compound, space group, system, method, remark, result
ZrZn3, P63/mmc, "(0001) surface, 8.6 Å film", HISS, -, work function 3.83 eV
Mg2InBi intermetallic, Pmmn, "(1 0 0)-oriented surface, 13.3 Å thick film", PBEsol, "doubtful: the cells may differ in a second way, such as a distortion that only some of them made, so their differences needn't come from the stated change", density of states within about 0.2 eV of the Fermi level 0.495 states/eV per atom
CuSbTe, Pnma, -, SCAN+rVV10, doubtful: it includes the strain energy of another functional's geometry, energy of formation -0.03 eV per atom
Sr2Sn, -, "(001) film, about 10 Å thick, with Ba for the outermost Sr", HSE06, -, electron affinity 1.89 eV
CsCuSe, Cmcm, "neutral Se vacancy, 36-atom cell, from the pure elements", LDA, doubtful: it includes the strain energy of another functional's geometry, defect formation energy 3.40 eV
CoPt2Pd intermetallic, P4/mmm, "(1 1 0)-oriented surface, 3.8 Å thick film", PBEsol+DMFT, -, computed band gap 0.00 eV
Ru2Co2CuAl5 intermetallic, P4/mmm, "(1 0 1)-oriented surface, 11.6 Å thick film", HSE06, -, computed band gap 0.00 eV
indium gallium aluminum nitride In3Ga2AlN6, P2, "neutral vacant N site (Va_N) (next to 1 Al, 1 Ga and 2 In), 24-atom supercell, referenced to the pure elements", PBEsol, doubtful: it relaxed to a cell whose proportions differ from the given one's by over 8%, defect formation energy 2.67 eV
Sr7Ag3, P63mc, "In substituting for Ag, 1 in 12", PBEsol, -, density of states within about 0.4 eV of the Fermi level 0.900 states/eV per atom
Co3PdNi intermetallic, Cmcm, "(0 0 1)-oriented surface, 8.1 Å thick film", r2SCAN, -, work function 4.82 eV
Gd2CuPtAl8Ge4, C2/m, -, PBEsol, -, volume 19.0 Å³ per atom
A15 Nb3Sb, -, "neutral vacant Sb site (Va_Sb), simulation box of 32 atoms", r2SCAN, -, density of states within about 0.4 eV of the Fermi level 0.885 states/eV per atom
Pd3CuGa2, Ibam, "(010) surface, 13.1 Å film", PBEsol, -, work function 4.82 eV
TiNb2Cu intermetallic, P4mm, "neutral H interstitial defect (H_i), 32-atom supercell, referenced to the pure elements", HSE06, doubtful: it includes the strain energy of another functional's geometry, defect formation energy -0.55 eV
MoPd2 intermetallic, R-3m, -, r2SCAN+rVV10, -, density of states within about 0.2 eV of the Fermi level 0.991 states/eV per atom; mean Fermi velocity 4.390 10⁵ m/s
Ca2Sc2Sb2P, I4/mmm, "(100) surface, 12.1 Å film", MACE-MPA-0 (machine-learned potential), -, surface energy 0.65 J/m²